According to r²SCAN, a substitutional lead impurity at the indium site in bixbyite In<sub>2</sub>O<sub>3</sub> (charge +1, on the In site with 6 O at 2.13 to 2.23 Å) (remark: such values missed their lab check, which had only other elements) has an initial-state chemical shift of the In 3d binding energy with respect to the defect-free host, averaged over 6 atoms located 3.4 Å from the center of the defect of 0.42 eV and an initial-state In 3d core-level binding energy shift relative to the pristine crystal for an atom 3.9 Å from the defect center of 0.33 eV.